bilayer of MoSiGeN4 (N-Ge-N-Mo-N-Si-N from the bottom) on MoSiGeN4 (N-Si-N-Mo-N-Ge-N from the bottom) sliding from AbBcBbA BcCaCcB to AbBcBbA CaAbAaC stacking, sites lettered from the bottom, anions in capitals by LDA (remark: not checked against measurements) → 2D elastic constant C11 of one layer 512.5 N/m, 2D elastic constant C12 of one layer 159.6 N/m
a bilayer of GaSe-type GaInS2 (S-In-Ga-S from the bottom) on GaSe-type GaInS2 (S-Ga-In-S from the bottom) sliding from AbbA BccB to AbbA CaaC stacking, sites lettered from the bottom, anions in capitals by LDA (remark: not checked against measurements) → 2D elastic constant C11 of one layer 76.4 N/m, 2D elastic constant C12 of one layer 20.7 N/m